{"formula": "NiPt₂AgCu₄", "sg": "Pmm2", "xc": "r²SCAN", "bulk modulus K [GPa]": 180}